At the PBEsol ΔSCF on r2SCAN+rVV10 geometries level, a surface Co atom (bonded to 7 Si, and to Cl of the adsorbate; 0.4 Å below the adsorbate-free surface's top heavy atom) beside intact adsorbed MoOCl4 on adsorbate-free (111) surface of CoSi₂ with Si/Co/Si as its top three atomic layers (adsorbate coverage of 0.91 per nm²) (remark: its lab check passed, but had no case like this; partly dissociated, with a bond stretched by over 18%; its calibration, in a metal, may not carry over; at best metastable, as a reacted form is lower) shows a binding energy of the Co 2p3/2 photoemission line (zero at the Fermi level, calibrated using one measured line) of 778.35 eV.